[r2SCAN+U] CoFeAlO4 [P41]: bulk modulus = 206 GPa
[HSE06] Sr2PuZrN4 [P2/m]: computed min. direct gap = 0.62 eV
[r2SCAN+rVV10] Sb2PoSe2 [R3m]: number of electrons in occupied 5s states per Sb atom = 1.9, centre of gravity of the occupied Sb 5s states with respect to the top of the valence band = -8.64 eV, number of electrons in occupied 5p states per Sb atom = 2.6, number of electrons in occupied 6p states per Po atom = 4.0, centre of gravity of the occupied Po 6p states with respect to the top of the valence band = -2.65 eV, number of electrons in occupied 4p states per Se atom = 4.5
[r2SCAN] CoIn2 [P-1]: formation enthalpy = 0.0 eV/atom